Computed values

Rh2P in Fm-3m, (001) top surface, current in that plane and perpendicular to [110], single crystal with fully diffuse surfaces
functional: r2SCAN + a Boltzmann size-effect model
remark: not checked against measurements; its bulk resistivity comes from a calculation that missed its lab check
295 K resistivity of a square nanowire, 5 nm × 5 nm cross-section: 23.9 micro-ohm cm
295 K resistivity of a square nanowire, 10 nm × 10 nm cross-section: 13.8 micro-ohm cm
295 K resistivity of a square nanowire, 20 nm × 20 nm cross-section: 8.67 micro-ohm cm

RhTe in P63/mmc, (11-20) top surface, current along [0001], single crystal with fully diffuse surfaces
functional: r2SCAN + a Boltzmann size-effect model
remark: not checked against measurements; its bulk resistivity comes from a calculation that missed its lab check
295 K resistivity of a square nanowire, 5 nm × 5 nm cross-section: 37.4 micro-ohm cm
295 K resistivity of a square nanowire, 10 nm × 10 nm cross-section: 28.5 micro-ohm cm
295 K resistivity of a square nanowire, 20 nm × 20 nm cross-section: 24.1 micro-ohm cm

LaNi2Si in R-3m, J ⟂ [1-10-1] within the (11-20) surface plane, single crystal, Fuchs-Sondheimer-type diffuse surfaces with p = 0
functional: r2SCAN + a Boltzmann size-effect model
remark: not checked against measurements; its bulk resistivity comes from a calculation that missed its lab check
295 K resistivity of a square nanowire, 5 nm × 5 nm cross-section: 39.1 micro-ohm cm
295 K resistivity of a square nanowire, 10 nm × 10 nm cross-section: 28.3 micro-ohm cm
295 K resistivity of a square nanowire, 20 nm × 20 nm cross-section: 22.9 micro-ohm cm

δ′-Al3Li in Pm-3m, J ⟂ [001] within the (110) surface plane, single crystal, Fuchs-Sondheimer-type diffuse surfaces with p = 0
functional: r2SCAN + a Boltzmann size-effect model
remark: not checked against measurements; its bulk resistivity comes from a calculation that missed its lab check
295 K resistivity of a square nanowire, 5 nm × 5 nm cross-section: 17.8 micro-ohm cm
295 K resistivity of a square nanowire, 10 nm × 10 nm cross-section: 11.5 micro-ohm cm
295 K resistivity of a square nanowire, 20 nm × 20 nm cross-section: 8.14 micro-ohm cm

NiB in Cmcm, (110) top surface, current in that plane and perpendicular to [001], single crystal with fully diffuse surfaces
functional: r2SCAN + a Boltzmann size-effect model
remark: not checked against measurements; its bulk resistivity comes from a calculation that missed its lab check
295 K resistivity of a square nanowire, 5 nm × 5 nm cross-section: 37.1 micro-ohm cm
295 K resistivity of a square nanowire, 10 nm × 10 nm cross-section: 23.0 micro-ohm cm
295 K resistivity of a square nanowire, 20 nm × 20 nm cross-section: 16.0 micro-ohm cm

hR6-calcium disilicide, (10-10) surface orientation, [-12-10] transport direction, no grain boundaries, purely diffuse surface scattering
functional: r2SCAN + a Boltzmann size-effect model
remark: not checked against measurements; its bulk resistivity comes from a calculation that missed its lab check
295 K resistivity of a square nanowire, 5 nm × 5 nm cross-section: 79.0 micro-ohm cm
295 K resistivity of a square nanowire, 10 nm × 10 nm cross-section: 55.2 micro-ohm cm
295 K resistivity of a square nanowire, 20 nm × 20 nm cross-section: 41.7 micro-ohm cm

TaB in Cmcm, (001) top surface, current in that plane and perpendicular to [100], single crystal with fully diffuse surfaces
functional: r2SCAN + a Boltzmann size-effect model
remark: not checked against measurements; its bulk resistivity comes from a calculation that missed its lab check
295 K resistivity of a square nanowire, 5 nm × 5 nm cross-section: 30.1 micro-ohm cm
295 K resistivity of a square nanowire, 10 nm × 10 nm cross-section: 19.4 micro-ohm cm
295 K resistivity of a square nanowire, 20 nm × 20 nm cross-section: 13.8 micro-ohm cm

rock-salt yttrium monosulfide, (110) surface orientation, [1-10] transport direction, no grain boundaries, purely diffuse surface scattering
functional: r2SCAN + a Boltzmann size-effect model
remark: not checked against measurements; its bulk resistivity comes from a calculation that missed its lab check
295 K resistivity of a square nanowire, 5 nm × 5 nm cross-section: 43.4 micro-ohm cm
295 K resistivity of a square nanowire, 10 nm × 10 nm cross-section: 32.9 micro-ohm cm
295 K resistivity of a square nanowire, 20 nm × 20 nm cross-section: 27.9 micro-ohm cm

SrPt3Al2 in P6/mmm, (10-10) top surface, current along [0001], single crystal with fully diffuse surfaces
functional: PBEsol + a Boltzmann size-effect model
remark: not checked against measurements; its bulk resistivity comes from a calculation that missed its lab check; the lattice has imaginary phonons at 295 K in one or more functionals
295 K resistivity of a square nanowire, 5 nm × 5 nm cross-section: 11.0 micro-ohm cm
295 K resistivity of a square nanowire, 10 nm × 10 nm cross-section: 7.99 micro-ohm cm
295 K resistivity of a square nanowire, 20 nm × 20 nm cross-section: 6.50 micro-ohm cm

Heusler Rh2CuSn in Fm-3m, (110) top surface, current in that plane and perpendicular to [1-10], single crystal with fully diffuse surfaces
functional: r2SCAN + a Boltzmann size-effect model
remark: not checked against measurements; its bulk resistivity comes from a calculation that missed its lab check
295 K resistivity of a square nanowire, 5 nm × 5 nm cross-section: 37.3 micro-ohm cm
295 K resistivity of a square nanowire, 10 nm × 10 nm cross-section: 21.8 micro-ohm cm
295 K resistivity of a square nanowire, 20 nm × 20 nm cross-section: 13.5 micro-ohm cm

γ-TiAl in P4/mmm, (111) top surface, current along [1-10], single crystal with fully diffuse surfaces
functional: r2SCAN + a Boltzmann size-effect model
remark: not checked against measurements; its bulk resistivity comes from a calculation that missed its lab check
295 K resistivity of a square nanowire, 5 nm × 5 nm cross-section: 28.9 micro-ohm cm
295 K resistivity of a square nanowire, 10 nm × 10 nm cross-section: 21.4 micro-ohm cm
295 K resistivity of a square nanowire, 20 nm × 20 nm cross-section: 17.6 micro-ohm cm

MgCu4In in F-43m, J ⟂ [1-10] within the (110) surface plane, single crystal, Fuchs-Sondheimer-type diffuse surfaces with p = 0
functional: r2SCAN + a Boltzmann size-effect model
remark: not checked against measurements; its bulk resistivity comes from a calculation that missed its lab check
295 K resistivity of a square nanowire, 5 nm × 5 nm cross-section: 28.1 micro-ohm cm
295 K resistivity of a square nanowire, 10 nm × 10 nm cross-section: 18.4 micro-ohm cm
295 K resistivity of a square nanowire, 20 nm × 20 nm cross-section: 13.5 micro-ohm cm